transition-state theory on PBEsol predicts that a Ti adatom on V(110) (remark: the same calculation in r2SCAN+rVV10 missed its lab check on barriers) has a k_hop per path along the easiest direction (T = 25 °C) of 6.2e+10 s⁻¹ and a k_hop per path along the easiest direction (T = 100 °C) of 1.4e+11 s⁻¹.
transition-state theory on rev-vdW-DF2 with r²SCAN+rVV10's prefactor predicts that a single Zn atom adsorbed on the H-passivated Ge(100)-2×1 surface with one H per dimer atom (remark: the same calculation in r2SCAN+rVV10 missed its lab check on barriers; only a scale, as the barrier is under 3 kT) has a k_hop per path along the easiest direction (T = 100 °C) of 2.2e+11 s⁻¹, a k_hop per path along the easiest direction (T = 250 °C) of 4.4e+11 s⁻¹ and a k_hop per path along the easiest direction (T = 400 °C) of 6.5e+11 s⁻¹.
transition-state theory on PBEsol with r²SCAN+rVV10's prefactor predicts that one germanium atom adsorbed on a 1T-phase PtS2 monolayer (remark: the same calculation in r2SCAN+rVV10 missed its lab check on barriers) has a k_hop per path along the easiest direction (T = 25 °C) of 3.6e+09 s⁻¹, a k_hop per path along the easiest direction (T = 100 °C) of 1.3e+10 s⁻¹ and a k_hop per path along the easiest direction (T = 250 °C) of 5.5e+10 s⁻¹.
transition-state theory on r²SCAN+rVV10 predicts that a single Na adatom on Al(111) (remark: this method missed its lab check on barriers; only a scale, as the barrier is under 3 kT) has a k_hop per path along the easiest direction (T = 25 °C) of 6.9e+11 s⁻¹, a k_hop per path along the easiest direction (T = 100 °C) of 7.6e+11 s⁻¹, a k_hop per path along the easiest direction (T = 250 °C) of 8.3e+11 s⁻¹ and a k_hop per path along the easiest direction (T = 400 °C) of 8.8e+11 s⁻¹.
transition-state theory on r²SCAN+rVV10 with rev-vdW-DF2's prefactor gives single Pd adatom, θ-TaN(0001) with full NH coverage in place of the next N (remark: this method missed its lab check on barriers; the program warned about an electronic state; the slab's magnetism may be an artefact; an idealized termination; only a scale, as the barrier is under 3 kT) a k_hop per path along the easiest direction (T = 400 °C) of 7.8e+10 s⁻¹.
transition-state theory on r²SCAN+rVV10 gives an isolated Co atom adsorbed on Ru(0001) covered by two pseudomorphic Al overlayers (remark: not checked against measurements; the adatom is metastable, as it's lower once it enters or rearranges the surface; the added element's arrangement is assumed) a k_hop per path along the easiest direction (T = 25 °C) of 5e+09 s⁻¹, a k_hop per path along the easiest direction (T = 100 °C) of 1.9e+10 s⁻¹ and a k_hop per path along the easiest direction (T = 250 °C) of 8.6e+10 s⁻¹.
transition-state theory on RPBE with r²SCAN+rVV10's prefactor gives a single Mn atom adsorbed on the Ir(111) surface at a biaxial tensile strain of 3% (remark: not checked against measurements) a k_hop per path along the easiest direction (T = 25 °C) of 4.7e+08 s⁻¹, a k_hop per path along the easiest direction (T = 100 °C) of 2.7e+09 s⁻¹, a k_hop per path along the easiest direction (T = 250 °C) of 1.9e+10 s⁻¹ and a k_hop per path along the easiest direction (T = 400 °C) of 5.8e+10 s⁻¹.
transition-state theory on PBEsol with r²SCAN+rVV10's prefactor gives a Mg adatom on Zn(0001) (remark: the same calculation in r2SCAN+rVV10 missed its lab check on barriers; only a scale, as the barrier is under 3 kT) a k_hop per path along the easiest direction (T = 25 °C) of 7.1e+11 s⁻¹, a k_hop per path along the easiest direction (T = 100 °C) of 7.6e+11 s⁻¹, a k_hop per path along the easiest direction (T = 250 °C) of 8.3e+11 s⁻¹ and a k_hop per path along the easiest direction (T = 400 °C) of 8.8e+11 s⁻¹.
transition-state theory on rev-vdW-DF2 with r²SCAN+rVV10's prefactor predicts that a single Au adatom on TiN(111) with 1 ML of F occupying the sites of the next N layer (remark: the same calculation in r2SCAN+rVV10 missed its lab check on barriers; the adatom is metastable, as it's lower once it enters or rearranges the surface; an idealized termination) has a k_hop per path along the easiest direction (T = 25 °C) of 3.2e+08 s⁻¹, a k_hop per path along the easiest direction (T = 100 °C) of 1.7e+09 s⁻¹, a k_hop per path along the easiest direction (T = 250 °C) of 1.1e+10 s⁻¹ and a k_hop per path along the easiest direction (T = 400 °C) of 3.2e+10 s⁻¹.
transition-state theory on PBEsol gives a Bi adatom on Zr(0001) (remark: the same calculation in r2SCAN+rVV10 missed its lab check on barriers; only a scale, as the barrier is under 3 kT) a k_hop per path along the easiest direction (T = 100 °C) of 1.2e+11 s⁻¹, a k_hop per path along the easiest direction (T = 250 °C) of 2.4e+11 s⁻¹ and a k_hop per path along the easiest direction (T = 400 °C) of 3.6e+11 s⁻¹.
transition-state theory on PBEsol gives a Zn adatom on Hf(0001) (remark: the same calculation in r2SCAN+rVV10 missed its lab check on barriers) a k_hop per path along the easiest direction (T = 25 °C) of 4.2e+09 s⁻¹, a k_hop per path along the easiest direction (T = 100 °C) of 1.5e+10 s⁻¹ and a k_hop per path along the easiest direction (T = 250 °C) of 6.2e+10 s⁻¹.
transition-state theory on PBEsol with r²SCAN+rVV10's prefactor gives Cu/Pt(111) (single adatom, 3% biaxial compression) (remark: not checked against measurements) a k_hop per path along the easiest direction (T = 25 °C) of 4.7e+09 s⁻¹, a k_hop per path along the easiest direction (T = 100 °C) of 1.6e+10 s⁻¹ and a k_hop per path along the easiest direction (T = 250 °C) of 6.9e+10 s⁻¹.
transition-state theory on r²SCAN+rVV10 gives a single Au adatom on W(110) under 1.5% of biaxial compression (remark: not checked against measurements) a k_hop per path along the easiest direction (T = 25 °C) of 3e+07 s⁻¹, a k_hop per path along the easiest direction (T = 100 °C) of 2.4e+08 s⁻¹, a k_hop per path along the easiest direction (T = 250 °C) of 2.4e+09 s⁻¹ and a k_hop per path along the easiest direction (T = 400 °C) of 8.9e+09 s⁻¹.
transition-state theory on r²SCAN+rVV10 gives B_1 on clean ZrN(100) (remark: this method missed its lab check on barriers; the program warned about an electronic state) a k_hop per path along the easiest direction (T = 25 °C) of 4.5e-27 s⁻¹, a k_hop per path along the easiest direction (T = 100 °C) of 3.6e-19 s⁻¹, a k_hop per path along the easiest direction (T = 250 °C) of 3.8e-10 s⁻¹ and a k_hop per path along the easiest direction (T = 400 °C) of 3.8e-05 s⁻¹.
transition-state theory on RPBE with r²SCAN+rVV10's prefactor predicts that a single Co adatom on Cu(111) with Zn in a quarter of its top layer (remark: not checked against measurements; the added element's arrangement is assumed) has a k_hop per path along the easiest direction (T = 25 °C) of 6.6e+08 s⁻¹, a k_hop per path along the easiest direction (T = 100 °C) of 3.4e+09 s⁻¹, a k_hop per path along the easiest direction (T = 250 °C) of 2.1e+10 s⁻¹ and a k_hop per path along the easiest direction (T = 400 °C) of 6e+10 s⁻¹.
transition-state theory on r²SCAN+rVV10 gives a Mg adatom on Au(111) (remark: this method missed its lab check on barriers; only a scale, as the barrier is under 3 kT) a k_hop per path along the easiest direction (T = 25 °C) of 3.8e+11 s⁻¹, a k_hop per path along the easiest direction (T = 100 °C) of 5.7e+11 s⁻¹, a k_hop per path along the easiest direction (T = 250 °C) of 9.2e+11 s⁻¹ and a k_hop per path along the easiest direction (T = 400 °C) of 1.2e+12 s⁻¹.
transition-state theory on RPBE with r²SCAN+rVV10's prefactor gives a P adatom on Mg(0001) (remark: the same calculation in r2SCAN+rVV10 missed its lab check on barriers) a k_hop per path along the easiest direction (T = 25 °C) of 5.9e+09 s⁻¹, a k_hop per path along the easiest direction (T = 100 °C) of 2.3e+10 s⁻¹, a k_hop per path along the easiest direction (T = 250 °C) of 1.1e+11 s⁻¹ and a k_hop per path along the easiest direction (T = 400 °C) of 2.6e+11 s⁻¹.
transition-state theory on HSE06//r²SCAN+rVV10 with r²SCAN+rVV10's prefactor gives a single Ga atom adsorbed on the H-passivated Si(100)-2×1 surface with one H per dimer atom (remark: the same calculation in r2SCAN+rVV10 missed its lab check on barriers) a k_hop per path along the easiest direction (T = 25 °C) of 2.4e+10 s⁻¹ and a k_hop per path along the easiest direction (T = 100 °C) of 5.8e+10 s⁻¹.
transition-state theory on PBEsol predicts that a Zn adatom on Ti(0001) (remark: the same calculation in r2SCAN+rVV10 missed its lab check on barriers; the program warned about an electronic state; only a scale, as the barrier is under 3 kT) has a k_hop per path along the easiest direction (T = 100 °C) of 1.6e+11 s⁻¹, a k_hop per path along the easiest direction (T = 250 °C) of 3.5e+11 s⁻¹ and a k_hop per path along the easiest direction (T = 400 °C) of 5.3e+11 s⁻¹.
transition-state theory on PBEsol gives one hydrogen atom adsorbed on a 1T-phase PtSe2 monolayer (remark: the same calculation in r2SCAN+rVV10 missed its lab check on barriers; the prefactor is assumed, and may be tenfold off) a k_hop per path along the easiest direction (T = 25 °C) of 690 s⁻¹, a k_hop per path along the easiest direction (T = 100 °C) of 86000 s⁻¹, a k_hop per path along the easiest direction (T = 250 °C) of 2.3e+07 s⁻¹ and a k_hop per path along the easiest direction (T = 400 °C) of 5.5e+08 s⁻¹.
transition-state theory on PBEsol with r²SCAN+rVV10's prefactor gives a single Ir adatom on Nb(100) (remark: the same calculation in r2SCAN+rVV10 missed its lab check on barriers) a k_hop per path along the easiest direction (T = 25 °C) of 1.1e-23 s⁻¹, a k_hop per path along the easiest direction (T = 100 °C) of 1.4e-16 s⁻¹, a k_hop per path along the easiest direction (T = 250 °C) of 1.7e-08 s⁻¹ and a k_hop per path along the easiest direction (T = 400 °C) of 0.00053 s⁻¹.
transition-state theory on RPBE with r²SCAN+rVV10's prefactor gives a Ti adatom on Mo(211) (remark: the same calculation in r2SCAN+rVV10 missed its lab check on barriers) a k_hop per path along the easiest direction (T = 25 °C) of 600000 s⁻¹, a k_hop per path along the easiest direction (T = 100 °C) of 1.3e+07 s⁻¹, a k_hop per path along the easiest direction (T = 250 °C) of 4.5e+08 s⁻¹ and a k_hop per path along the easiest direction (T = 400 °C) of 3.2e+09 s⁻¹.
transition-state theory on HSE06//r²SCAN+rVV10 with r²SCAN+rVV10's prefactor predicts that one platinum atom adsorbed on a 1T-phase HfS2 monolayer (remark: the same calculation in r2SCAN+rVV10 missed its lab check on barriers) has a k_hop per path along the easiest direction (T = 25 °C) of 30 s⁻¹, a k_hop per path along the easiest direction (T = 100 °C) of 4600 s⁻¹, a k_hop per path along the easiest direction (T = 250 °C) of 1.4e+06 s⁻¹ and a k_hop per path along the easiest direction (T = 400 °C) of 3.3e+07 s⁻¹.
transition-state theory on HSE06//r²SCAN+rVV10 with r²SCAN+rVV10's prefactor gives a single Zr atom adsorbed on monolayer WS2 (remark: the same calculation in r2SCAN+rVV10 missed its lab check on barriers; the adatom is metastable, as it's lower once it enters or rearranges the surface) a k_hop per path along the easiest direction (T = 25 °C) of 31000 s⁻¹, a k_hop per path along the easiest direction (T = 100 °C) of 1.6e+06 s⁻¹, a k_hop per path along the easiest direction (T = 250 °C) of 1.5e+08 s⁻¹ and a k_hop per path along the easiest direction (T = 400 °C) of 1.8e+09 s⁻¹.